First-principles data

| formula | space group | method | theoretical bandgap energy [eV] |
|---|---|---|---|
| rubidium fluoroborate | I4̄ | HSE | 10.30 |
| MnNi2Be2 | I4mm | r²SCAN | 0.00 |